DFT results

[DFT (r2SCAN)] cubic ZnSe (1 1 0) surface: γ_surf = 0.43 J m-2; vs experiment: surface energy = 0.6 J/m² ((110) face, fracture energy, fracture experiments)
[DFT (r2SCAN)] Pt10Zn7Ga3 (1 0 3) surface (Pmm2, No. 25): γ_surf = 1.36 J m-2
[DFT (r2SCAN)] Sc3Zr2N4 (R-3m), (0001) surface: γ_surf = 1.51 J m-2
[DFT (r2SCAN)] Nd4Zn12PbSnGe4 (Pmm2), (010) surface, another cut: γ_surf = 0.76 J m-2